DFT results

We ran BEEF-vdW against the same mixture relaxed again on Ta4WPd3Se in P4/nmm (compare: mixture) and found that its energy in BEEF-vdW above the mixture of its competing phases is 35 meV per atom.